Calculated properties

Compound	Space group	Case	Functional	Density of states within about 0.2 eV of the Fermi energy [states/eV per atom]
niobium trialuminide	-	(100)-oriented slab, ca. 8 Å thick	DFT-PBE	0.605
(100) Pt3In5Ga surface	I-4m2, no. 119	slab thickness = 9.1 Å	AM05	0.449